Calculated properties

Ziman's formula (on r2SCAN's electron-phonon coupling, with PBEsol's spin-orbit correction) predicts that Hf2AsSe2 (space group R-3m) (spin-orbit: if heavy) has a temperature coefficient of the phonon-limited resistivity at 300 K (r2SCAN, with any spin-orbit correction) of 0.347 % per K.

Ziman's formula (on r2SCAN's electron-phonon coupling, with PBEsol's spin-orbit correction) gives Mg2HfN2 (space group P-3m1) (spin-orbit: if heavy) a temperature coefficient of the phonon-limited resistivity at 300 K (r2SCAN, with any spin-orbit correction) of 0.439 % per K.